Calculated properties

We ran PBEsol on tetragonal (P42/nmc) ZrO₂ co-doped with 6.25 at.% Y and 6.25 at.% V (cation basis) (fully relaxed, single Zr₂₈Y₂V₂O₆₄ SQS) (remark: not checked against measurements) and found that its mean optical dielectric constant is 5.60. We ran HSE06 on tetragonal (P42/nmc) ZrO₂ co-doped with 6.25 at.% Sr and 6.25 at.% W (cation basis) (fully relaxed, single Zr₂₈Sr₂W₂O₆₄ SQS) (remark: not checked against measurements; the tetragonal cell is distorted, and is tetragonal only on average) and found that its mean optical dielectric constant is 4.64. We ran r²SCAN on Nd-doped tetragonal (P42/nmc) ZrO₂ with Nd on 6.25% of cation sites and compensating vacancies on 1.56% of O sites (epitaxially strained to the (111) plane of the polar phase at -2% biaxial strain, in its own lowest-energy orientation, single Zr₃₀Nd₂O₆₃ SQS) (remark: not checked against measurements; the tetragonal cell is distorted, and is tetragonal only on average) and found that its mean optical dielectric constant is 5.01. We ran r²SCAN on monoclinic HfO₂ of space group P21/c doped with Al at a 3.12% cation-site fraction and H at a 1.56% anion-site fraction (fully relaxed, single Hf₃₁AlO₆₃H SQS) (remark: not checked against measurements) and found that its mean optical dielectric constant is 4.51. When tetragonal (P42/nmc) Hf₀.₅Zr₀.₅O₂ co-doped with 6.25 at.% Sr and 6.25 at.% W (cation basis) (fully relaxed, single Hf₁₄Zr₁₄Sr₂W₂O₆₄ SQS) is calculated with r²SCAN+rVV10 (remark: not checked against measurements; the tetragonal cell is distorted, and is tetragonal only on average), the mean optical dielectric constant is 4.90. When tetragonal Hf₀.₅Zr₀.₅O₂ (P42/nmc) doped with nitrogen on 3.12% of the anion sites, charge-balanced by oxygen vacancies on 1.56% of the O sites (epitaxially strained to the (111) plane of the polar phase at -2% biaxial strain, in its own lowest-energy orientation, single Hf₁₆Zr₁₆O₆₁N₂ SQS) is calculated with LDA (remark: not checked against measurements; the tetragonal cell is distorted, and is tetragonal only on average), the mean optical dielectric constant is 5.49. When tetragonal (P42/nmc) ZrO₂ co-doped with 6.25 at.% Ca and 6.25 at.% Mo (cation basis) (fully relaxed, single Zr₂₈Ca₂Mo₂O₆₄ SQS) is calculated with PBEsol (remark: not checked against measurements; the tetragonal cell is distorted, and is tetragonal only on average), the mean optical dielectric constant is 5.59. We ran PBEsol on Ag-doped tetragonal (P42/nmc) Hf₀.₅Zr₀.₅O₂ with Ag on 6.25% of cation sites and compensating vacancies on 4.69% of O sites (fully relaxed, single Hf₁₅Zr₁₅Ag₂O₆₁ SQS) (remark: not checked against measurements; the tetragonal cell is distorted, and is tetragonal only on average) and found that its mean optical dielectric constant is 5.29. We ran PBEsol on Pca2₁ Hf₀.₇₅Zr₀.₂₅O₂ with 12.5% Sc on cation sites, compensated by vacancies on 3.12% of O sites (fully relaxed, single Hf₂₁Zr₇Sc₄O₆₂ SQS) (remark: not checked against measurements) and found that its mean optical dielectric constant is 5.14. We ran LDA on polar orthorhombic (Pca21) HfO2 with La on 9.38% of the cation sites and V on 9.38% of the cation sites (stress-free, one quasi-random Hf26La3V3O64 cell) (remark: not checked against measurements) and found that its mean optical dielectric constant is 5.53.